With DFT (PBEsol), we obtain for Ga1 O2 Sn1 in R$\bar{3}$m (remark: without LO-TO splitting) a maximum zone-center phonon frequency (no LO-TO splitting) of 588 1/cm.
Calculations on Cu1 Lu1 O1 S1 in P4/nmm (at 5 GPa) with r2SCAN meta-GGA (remark: without LO-TO splitting) yield a maximum zone-center phonon frequency (no LO-TO splitting) of 602 1/cm.